Relaxed structures from a DFT study of a free-standing 1.12 nm thick (100) film of TaC (Fm-3m); 5 atomic layers

They can include metastable forms, forms that only their symmetry keeps from distorting, and reference structures, such as a clean host or a free molecule. Many lattices were held, and may come from another functional.

A film (5 C and 5 Ta atoms), relaxed in PBEsol:
10
Lattice="3.1587 0 0 0 3.1587 0 0 0 23.9" pbc="T T F"
C 1.579 1.579 7.449
Ta 0 0 7.646
C 0 0 9.734
Ta 1.579 1.579 9.744
Ta 0 0 11.95
C 1.579 1.579 11.95
C 0 0 14.166
Ta 1.579 1.579 14.156
Ta 0 0 16.254
C 1.579 1.579 16.451

A film (5 C and 5 Ta atoms), relaxed in r2SCAN:
10
Lattice="3.1587 0 0 0 3.1587 0 0 0 23.9" pbc="T T F"
C 1.579 1.579 7.413
Ta 0 0 7.612
C 0 0 9.713
Ta 1.579 1.579 9.723
Ta 0 0 11.95
C 1.579 1.579 11.95
C 0 0 14.187
Ta 1.579 1.579 14.177
Ta 0 0 16.288
C 1.579 1.579 16.487
